crystal  space group  system  theory  remark  net magnetic moment μ [μB per atom]
RhFeZr2  P4/mmm  -  DFT-LDA  -  0.17
Cr2SrC2  I4/mmm  +1% (001) biaxial strain  r²SCAN  -  0.82
MnAgSe2  I-42d  -  HSE  not the ground state  0.25
HfFeIrZn  F-43m  -  DFT-LDA  -  0.17